{"compound": "In2AsP", "space_group": "P3m1", "system": "(11-20) surface, 8.4 Å film", "method": "r2SCAN", "average nearest-neighbor distance [Å]": 2.549, "film thickness measured between the outermost atomic centers [Å]": 7.006, "minimum distance between any two atoms [Å]": 2.498}
{"compound": "graphite (C)", "space_group": "P6₃/mmc", "system": "two-dimensional crystal, 3 layers", "method": "rVV10", "average nearest-neighbor distance [Å]": 1.427, "separation of the outermost nuclei along the surface normal [Å]": 6.800, "mean layer spacing [Å]": 3.400}
{"compound": "ordered PbS₀.₂Se₀.₈(100) surface", "space_group": "Immm", "system": "4.4 Å film", "method": "PBE", "average nearest-neighbor distance [Å]": 2.824, "film thickness measured between the outermost atomic centers [Å]": 1.970, "minimum distance between any two atoms [Å]": 2.732}
{"compound": "ZnInAlO₄(112̄0) surface", "space_group": "R3m", "system": "8.2 Å film", "method": "PBE", "average nearest-neighbor distance [Å]": 1.924, "film thickness measured between the outermost atomic centers [Å]": 6.855, "minimum distance between any two atoms [Å]": 1.783}
{"compound": "In₂AlAs₃(100) surface", "space_group": "I4̄m2", "system": "6.4 Å film", "method": "PBE", "average nearest-neighbor distance [Å]": 2.580, "film thickness measured between the outermost atomic centers [Å]": 4.887, "minimum distance between any two atoms [Å]": 2.473}
{"compound": "BaCr₂As₂(101) surface", "space_group": "I4/mmm", "system": "7.8 Å film", "method": "PBE", "remark": "not the ground state", "average nearest-neighbor distance [Å]": 2.610, "film thickness measured between the outermost atomic centers [Å]": 6.620, "minimum distance between any two atoms [Å]": 2.421}
{"compound": "Zr2Zn", "system": "(100) film, about 8 Å thick, with Cu for the outermost Zn", "method": "PBE", "average nearest-neighbor distance [Å]": 2.865, "separation of the outermost nuclei along the surface normal [Å]": 6.330, "separation between a replacement atom and the closest atom in the rest of the thin film [Å]": 2.795}
{"compound": "NbMoReS₆", "space_group": "Cm", "system": "two-dimensional crystal, 2 layers", "method": "r2SCAN+D3(BJ)", "average nearest-neighbor distance [Å]": 2.399, "separation of the outermost nuclei along the surface normal [Å]": 9.364, "mean layer spacing [Å]": 6.187}
{"compound": "TaS2", "space_group": "R-3m", "system": "sheet, 2 layers", "method": "PBE+D3(BJ)", "average nearest-neighbor distance [Å]": 2.468, "separation of the outermost nuclei along the surface normal [Å]": 9.053, "mean layer spacing [Å]": 5.961}
{"compound": "Pd(001) surface", "system": "9.8 Å film", "method": "r2SCAN", "average nearest-neighbor distance [Å]": 2.747, "film thickness measured between the outermost atomic centers [Å]": 7.745, "minimum distance between any two atoms [Å]": 2.745}
{"compound": "NbReSi4", "space_group": "C2/m", "system": "(100) surface, 7.9 Å film", "method": "PBE", "average nearest-neighbor distance [Å]": 2.537, "film thickness measured between the outermost atomic centers [Å]": 6.715, "minimum distance between any two atoms [Å]": 2.486}
{"compound": "rhombohedral YOF(0001) surface", "system": "12.5 Å film", "method": "PBEsol", "average nearest-neighbor distance [Å]": 2.288, "film thickness measured between the outermost atomic centers [Å]": 10.81, "minimum distance between any two atoms [Å]": 2.248}
{"compound": "orthorhombic GeS", "space_group": "Pnma", "system": "sheet, 4 layers", "method": "rev-vdW-DF2", "average nearest-neighbor distance [Å]": 2.448, "separation of the outermost nuclei along the surface normal [Å]": 18.41, "mean layer spacing [Å]": 5.264}
{"compound": "B27 TiSi(010) surface", "system": "7.2 Å film", "method": "PBEsol", "average nearest-neighbor distance [Å]": 2.435, "film thickness measured between the outermost atomic centers [Å]": 5.630, "minimum distance between any two atoms [Å]": 2.349}
{"compound": "Hf₂TiS₃Se₃", "space_group": "Cm", "system": "two-dimensional crystal, 1 layer", "method": "r2SCAN+D3(BJ)", "average nearest-neighbor distance [Å]": 2.525, "separation of the outermost nuclei along the surface normal [Å]": 3.081, "unit cell dimension a [Å]": 3.626, "unit-cell edge length b [Å]": 18.84}
{"compound": "GaAl₂N₃(112̄0) surface", "space_group": "P3m1", "system": "7.8 Å film", "method": "PBEsol", "average nearest-neighbor distance [Å]": 1.852, "film thickness measured between the outermost atomic centers [Å]": 6.425, "minimum distance between any two atoms [Å]": 1.784}
{"compound": "CdI2-type TiTe₂", "system": "two-dimensional crystal, 3 layers", "method": "PBE+D3(BJ)", "average nearest-neighbor distance [Å]": 2.751, "separation of the outermost nuclei along the surface normal [Å]": 16.40, "mean layer spacing [Å]": 6.444}
{"compound": "α-NiS(112̄0) surface", "space_group": "P6₃/mmc", "system": "6.8 Å film", "method": "PBEsol", "average nearest-neighbor distance [Å]": 2.203, "film thickness measured between the outermost atomic centers [Å]": 6.425, "minimum distance between any two atoms [Å]": 2.202}
{"compound": "ordered CaCl₁.₅Br₀.₅(112̄0) surface", "space_group": "P6̄m2", "system": "7.1 Å film", "method": "PBEsol", "average nearest-neighbor distance [Å]": 2.636, "film thickness measured between the outermost atomic centers [Å]": 6.113, "minimum distance between any two atoms [Å]": 2.541}
{"compound": "KSbSe2", "space_group": "P2/c", "system": "(001) surface, 12.5 Å film", "method": "PBE", "average nearest-neighbor distance [Å]": 2.756, "film thickness measured between the outermost atomic centers [Å]": 9.793, "minimum distance between any two atoms [Å]": 2.511}
{"compound": "NaTl", "system": "(110) film, about 8 Å thick, with La for the outermost Na", "method": "PBE", "average nearest-neighbor distance [Å]": 3.331, "separation of the outermost nuclei along the surface normal [Å]": 5.562, "separation between a replacement atom and the closest atom in the rest of the thin film [Å]": 3.331}
{"compound": "wurtzite ZnSe", "space_group": "P63mc", "system": "(10-10) surface, 14.0 Å film", "method": "PBE", "average nearest-neighbor distance [Å]": 2.439, "film thickness measured between the outermost atomic centers [Å]": 12.09, "minimum distance between any two atoms [Å]": 2.353}
{"compound": "Co2B", "space_group": "I4/mcm", "system": "(101) surface, 4.8 Å film", "method": "PBE", "average nearest-neighbor distance [Å]": 2.065, "film thickness measured between the outermost atomic centers [Å]": 3.551, "minimum distance between any two atoms [Å]": 2.046}
{"compound": "alpha-GaGeTe", "system": "two-dimensional crystal, 2 layers", "method": "PBE+D3(BJ)", "average nearest-neighbor distance [Å]": 2.521, "separation of the outermost nuclei along the surface normal [Å]": 19.80, "mean layer spacing [Å]": 11.55}
{"compound": "hexagonal TaSi₂(0001) surface", "system": "8.7 Å film", "method": "PBEsol", "average nearest-neighbor distance [Å]": 2.574, "film thickness measured between the outermost atomic centers [Å]": 6.708, "minimum distance between any two atoms [Å]": 2.526}
{"compound": "Co", "system": "(0001) film, about 12 Å thick, with Ru for the outermost Co", "method": "PBEsol", "average nearest-neighbor distance [Å]": 2.444, "separation of the outermost nuclei along the surface normal [Å]": 10.11, "separation between a replacement atom and the closest atom in the rest of the thin film [Å]": 2.511}
{"compound": "ordered InP₀.₅Sb₀.₅(112̄0) surface", "space_group": "P3m1", "system": "4.4 Å film", "method": "PBEsol", "average nearest-neighbor distance [Å]": 2.562, "film thickness measured between the outermost atomic centers [Å]": 3.171, "minimum distance between any two atoms [Å]": 2.487}
{"compound": "cubic double perovskite Ba₂CaMoO₆(110) surface", "system": "6.0 Å film", "method": "PBE", "average nearest-neighbor distance [Å]": 2.108, "film thickness measured between the outermost atomic centers [Å]": 5.140, "minimum distance between any two atoms [Å]": 1.791}
{"compound": "ordered NiGe₀.₅Si₀.₅(001) surface", "space_group": "P2₁/m", "system": "11.3 Å film", "method": "PBEsol", "average nearest-neighbor distance [Å]": 2.288, "film thickness measured between the outermost atomic centers [Å]": 10.19, "minimum distance between any two atoms [Å]": 2.252}
{"compound": "TiTaSi₄(010) surface", "space_group": "Amm2", "system": "7.1 Å film", "method": "PBE", "average nearest-neighbor distance [Å]": 2.477, "film thickness measured between the outermost atomic centers [Å]": 5.922, "minimum distance between any two atoms [Å]": 2.359}
{"compound": "ZnTe", "system": "(10-10) film, about 11 Å thick, with S for the outermost Te", "method": "PBEsol", "average nearest-neighbor distance [Å]": 2.448, "separation of the outermost nuclei along the surface normal [Å]": 8.007, "separation between a replacement atom and the closest atom in the rest of the thin film [Å]": 2.219}
{"compound": "B2 RuAl(110) surface", "system": "8.4 Å film", "method": "PBEsol", "average nearest-neighbor distance [Å]": 2.564, "film thickness measured between the outermost atomic centers [Å]": 6.276, "minimum distance between any two atoms [Å]": 2.560}